First-principles data

Formula  System  Theory  Remark  Result
splitting of surface-bound H2O into surface-bound OH and one hydrogen adatom on ruthenium (0001) precovered with methylcyclopentadienyl at an areal density of 1.9 nm⁻²  1.59 nm² cell  harmonic transition-state theory on rev-vdW-DF2  this method missed its lab check on clean surfaces' barriers  log10 of the forward rate constant in s⁻¹ at 200 °C 7.5; log10 of the forward rate constant in s⁻¹ at 300 °C 8.4; log10 of the forward rate constant in s⁻¹ at 400 °C 9.0; log10(k_rev/s⁻¹) at 300 °C, per site at unit coverages 2.3
the reaction NiCl2* + Al* → AlCl* + NiCl* on Al-terminated NiAl(100)  -  harmonic transition-state theory on rev-vdW-DF2  this method missed its lab check on barriers; the saddle is only one stage's, and another may be higher; DFT didn't follow the whole path  log10 of the site-normalized forward rate constant in s⁻¹ at unit coverages, 200 °C 5.8; log10 of the site-normalized forward rate constant in s⁻¹ at unit coverages, 300 °C 7.1; log10 of the site-normalized forward rate constant in s⁻¹ at unit coverages, 400 °C 8.0; log10(k_rev/s⁻¹) at 300 °C, per site at unit coverages 7.8
the reaction Al(CH3)2Cl* → Al(CH3)2* + Cl* on Al/Co-terminated CoAl(110) precovered with 14.3 Al per nm²  0.91 nm² cell  harmonic transition-state theory on r²SCAN+rVV10//rev-vdW-DF2  the same calculation in rev-vdW-DF2 missed its lab check on clean surfaces' barriers; it may split as it lands; the slab's lower magnetic state isn't used; further bonds break past the saddle  log10 of the forward rate constant in s⁻¹ at 200 °C 10.6; log10 of the forward rate constant in s⁻¹ at 300 °C 11.0; log10 of the forward rate constant in s⁻¹ at 400 °C 11.3
CH3CH2I* dissociation to CH2CH2I* + H* on PF3/Ir(111) with 2.9 PF3 species/nm²  1.03 nm² cell  harmonic transition-state theory on optB88-vdW//rev-vdW-DF2  the same calculation in rev-vdW-DF2 missed its lab check on clean surfaces' barriers  log10 of the forward rate constant in s⁻¹ at 200 °C 0.4; log10 of the forward rate constant in s⁻¹ at 300 °C 2.4; log10 of the forward rate constant in s⁻¹ at 400 °C 3.8; log10(k_rev/s⁻¹) at 300 °C, per site at unit coverages 4.4
reaction Ru(C6H6)(chd)* → Ru(cyclo[CCHCHCHCHCH])(chd)* + H* on Al-terminated RuAl(100) precovered with 4.3 C2H5 per nm²  1.61 nm² cell, chd: 1,3-cyclohexadiene  harmonic transition-state theory on r²SCAN+rVV10//rev-vdW-DF2  the same calculation in rev-vdW-DF2 missed its lab check on clean surfaces' barriers; the barrier may be too high, as the path starts above the reactants' lowest state; the barrier may be too low, as DFT didn't follow the whole path; may be too fast, as any rise to the separated fragments isn't counted  log10 of the forward rate constant in s⁻¹ at 200 °C -4.8; log10 of the forward rate constant in s⁻¹ at 300 °C -1.9; log10 of the forward rate constant in s⁻¹ at 400 °C 0.1; log10 of the unblocked reaction probability per gas-surface encounter at 300 °C (no blocking by the layer) -14.2
reaction Si2H6* → 2 SiH3* on Si-terminated C54-TiSi2(111) precovered with 15.4 F per nm²  1.36 nm² cell  harmonic transition-state theory on rev-vdW-DF2  this method missed its lab check on clean surfaces' barriers; the surface itself rearranges; the layer rearranges into a lower form than its reference; it may split as it lands; the layer has a lower arrangement that the search missed; counts from the reactant's rearranged layer; the top may be too high, as its layer is in a higher form than the reactant's; may include a further rebuilding of the surface; only an estimate, as no saddle converged  log10 of the forward rate constant in s⁻¹ at 200 °C -19.2; log10 of the forward rate constant in s⁻¹ at 300 °C -13.5; log10 of the forward rate constant in s⁻¹ at 400 °C -9.6
the reaction SiH3Cl* → SiH3* + Cl* on Si-terminated tetragonal MoSi2(112) precovered with 2.4 (CH3)3CN per nm²  1.65 nm² cell  harmonic transition-state theory on optB88-vdW//rev-vdW-DF2  the same calculation in rev-vdW-DF2 missed its lab check on clean surfaces' barriers; the barrier may be too low, as DFT didn't follow the whole path  log10 of the forward rate constant in s⁻¹ at 200 °C -1.0; log10 of the forward rate constant in s⁻¹ at 300 °C 1.4; log10 of the forward rate constant in s⁻¹ at 400 °C 3.1; log10(k_rev/s⁻¹) at 300 °C, per site at unit coverages -4.0; log10 of the unblocked reaction probability per gas-surface encounter at 300 °C (no blocking by the layer) -10.0
surface reaction Si3H8_ad → SiH3SiH2SiH2_ad + H_ad on Si-terminated Mo3Si(110) in the presence of 17.0 coadsorbed O per nm²  1.35 nm² cell  harmonic transition-state theory on optB88-vdW//rev-vdW-DF2  the same calculation in rev-vdW-DF2 missed its lab check on clean surfaces' barriers; the surface itself rearranges; the layer rearranges into a lower form than its reference; an adsorbed state may be short-lived; it may split as it lands; the layer has a lower arrangement that the search missed; counts from the reactant's rearranged layer; the top may be too high, as its layer is in a higher form than the reactant's; the search may have missed a lower arrangement of the layer; may include a further rebuilding of the surface; a lower path, on which other bonds change too, may exist  log10 of the forward rate constant in s⁻¹ at 200 °C 0.1; log10 of the forward rate constant in s⁻¹ at 300 °C 2.3; log10 of the forward rate constant in s⁻¹ at 400 °C 3.8